Computed values

| Compound | Symmetry | System | Theory | Largest atomic spin magnetic moment [μB] |
|---|---|---|---|---|
| Mo2CoNi (100) surface | I4/mmm, #139 | thickness t = 3.7 Å | PBEsol+SOC | 0.000 |